Q: What does PBEsol+DMFT give for the (100) facet of strontium manganese palladium arsenide (SrMnPdAs2) (No. 119) (4.2 Å film)?
A: The largest paramagnetic-state d-shell local moment at long times is 3.432 Bohr magnetons and the largest instantaneous d-shell moment m_inst is 3.599 Bohr magnetons.